{"compound": "InAlN2", "space_group": "Cm", "system": "neutral In vacancy (site 1 of 3), 36-atom cell, from the pure elements", "method": "PBEsol", "defect formation energy [eV]": 6.10}